DFT results

PBEsol+SOC run on Ba3FeBi2O9 (P-3m1, No. 164) finished: DOS near EF (about ±0.4 eV) = 0.145 states/eV per atom, maximum spin magnetic moment on a single atom = 3.523 Bohr magnetons, maximum magnitude of the site-projected orbital moment = 0.037 Bohr magnetons
LDA run on BaSrMg2Si2 (P4mm) finished: DOS near EF (about ±0.4 eV) = 0.180 states/eV per atom
MVS run on MnIn4 (Im-3m, No. 229) finished: DOS near EF (about ±0.4 eV) = 0.368 states/eV per atom, maximum spin magnetic moment on a single atom = 3.055 Bohr magnetons
HSE06 run on CaNi2P2 (I4/mmm, No. 139) finished: DOS near EF (about ±0.4 eV) = 0.324 states/eV per atom
TM run on MgAg2Se4 (I41/a, No. 88) (remark: doubtful: the average over energy may be far from the value at the Fermi level itself, and can even change the other way) finished: DOS near EF (about ±0.4 eV) = 0.308 states/eV per atom
PBEsol run on Cd3Hg3S2Se4 (P-3m1), on the lattice of Cd3Sn3S2Se4 finished: DOS near EF (about ±0.4 eV) = 0.384 states/eV per atom
MS-PBEl run on LuScTi4Co6 (I4/mmm, No. 139) finished: DOS near EF (about ±0.4 eV) = 0.458 states/eV per atom, spin polarisation near the Fermi level = 56.65 %, maximum spin magnetic moment on a single atom = 1.248 Bohr magnetons
PBEsol run on WNbAl10 (P312, No. 149) finished: DOS near EF (about ±0.4 eV) = 0.419 states/eV per atom, isotropic shear modulus μ (Hill approximation) = 90.52 GPa, VRH-averaged elastic modulus E = 217.9 GPa, C11 = 229.0 GPa, C12 = 63.86 GPa, C13 = 64.08 GPa
BEEF-vdW run on Nb2InC (R3m, No. 160) finished: DOS near EF (about ±0.4 eV) = 0.416 states/eV per atom
r2SCAN run on YScSb (P4/nmm, No. 129) finished: DOS near EF (about ±0.4 eV) = 0.770 states/eV per atom
HISS+SOC run on Zr4NiCo (I422, No. 97) finished: DOS near EF (about ±0.4 eV) = 0.738 states/eV per atom
OFR2 run on Ta2WMo (P4/mmm, No. 123) finished: DOS near EF (about ±0.4 eV) = 0.759 states/eV per atom
AM05 run on CoNi5 (P2/m, No. 10) finished: DOS near EF (about ±0.4 eV) = 1.385 states/eV per atom, spin polarisation near the Fermi level = -69.70 %, maximum spin magnetic moment on a single atom = 1.690 Bohr magnetons
rMS-RPBEl run on Ti2Mo2SSe7 (P3m1, No. 156) finished: DOS near EF (about ±0.4 eV) = 0.239 states/eV per atom
HSE06 run on ZrTi2AgN (P4/mmm, No. 123) finished: DOS near EF (about ±0.4 eV) = 0.508 states/eV per atom
r2SCAN run on Cd2SnPbGe2P2As2 (P1, No. 1) finished: DOS near EF (about ±0.4 eV) = 0.089 states/eV per atom, max. Γ phonon freq. (computed cell) = 319.5 cm-1, enthalpy of mixing ΔH_mix from the P1 end members CdSnGePAs and CdPbGePAs = 3.352 meV per atom
SCAN run on SnSi4Ge (Cm, No. 8) finished: DOS near EF (about ±0.4 eV) = 0.101 states/eV per atom
PBEsol run on Fe5S4 (I4/m, No. 87) finished: DOS near EF (about ±0.4 eV) = 0.885 states/eV per atom, spin polarisation near the Fermi level = 7.56 %, isotropic shear modulus μ (Hill approximation) = 75.01 GPa, VRH-averaged elastic modulus E = 194.3 GPa, C11 = 218.1 GPa, C12 = 133.7 GPa
PBEsol+SOC run on WMo3 (C2/m, No. 12) finished: DOS near EF (about ±0.4 eV) = 0.628 states/eV per atom
PBEsol+SOC run on Sc5FeS6 (P-31m, No. 162) (remark: not the ground state) finished: DOS near EF (about ±0.4 eV) = 0.566 states/eV per atom, maximum spin magnetic moment on a single atom = 2.447 Bohr magnetons, maximum magnitude of the site-projected orbital moment = 0.105 Bohr magnetons
HISS run on Pd4Pt2Ge3 (Amm2, No. 38) finished: DOS near EF (about ±0.4 eV) = 0.158 states/eV per atom
vdW-DF-C09 run on Sc4TiVNi6 (C2/m, No. 12), under 15 GPa finished: DOS near EF (about ±0.4 eV) = 0.872 states/eV per atom
LDA run on BaPtZnIn (Cm, No. 8) finished: DOS near EF (about ±0.4 eV) = 0.586 states/eV per atom
HSE06 run on Mg3Y6Cu2Ni (Cmmm, No. 65) finished: DOS near EF (about ±0.4 eV) = 0.561 states/eV per atom, max. Γ phonon freq. (computed cell) = 219.7 cm-1, enthalpy of mixing ΔH_mix from the P4/mmm end members MgY2Cu and MgY2Ni = -4.201 meV per atom